DFT results

| compound | space group | functional | result |
|---|---|---|---|
| Rh3PdGa2 | Pmc2_1, #26 | r2SCAN | elastic constant (C11) 303 GPa; elastic constant (C12) 179 GPa; elastic constant (C13) 155 GPa; elastic constant (C22) 326 GPa; elastic constant (C23) 143 GPa; elastic constant (C33) 307 GPa |
| Fe3Cr2Si3O12 | Cc, #9 | r2SCAN+U | elastic constant (C46) 0.2 GPa |